Simulation summary

LaPdGaAl (R3m) by PBEsol -> density of states within about 0.2 eV of the Fermi energy 0.647 states/eV per atom, ⟨vF⟩ 3.872 10⁵ m/s, G_VRH 40.84 GPa, Young's modulus E in the Hill approximation 105.7 GPa, C11 170.0 GPa, C12 71.69 GPa
Zr5Li (P4/mmm) by PBEsol -> density of states within about 0.2 eV of the Fermi energy 1.114 states/eV per atom, G_VRH 30.56 GPa, Young's modulus E in the Hill approximation 78.18 GPa, C11 127.7 GPa, C12 25.54 GPa, C13 48.77 GPa
Li2YScI8 (C2/m) by PBE0-1/3 -> calculated Eg 4.16 eV
ordered Cd0.125Zn0.875S0.75Se0.25 (P3m1) by HSE06 -> average electron effective mass 0.19 m_e
CsRbZnSe (F-43m) by PBEsol -> average ε∞ 6.793, mean long-wavelength refractive index 2.606, birefringence (ne − no) 0.000
Ti4C (I4_1/amd) by r2SCAN -> mean atomic volume 14.3 Å³/atom
HfNbN2 (P-3m1), 2/2 superlattice by PBEsol -> electrical resistivity at 300 K 51.7 micro-ohm cm
Li4HF3 (Pm-3m), applied [110]–[001] shear of +0.75% by HSE06 -> calculated lowest direct bandgap 8.599 eV, elastic strain energy 0.087 meV atom⁻¹, shear stress component 0.463 GPa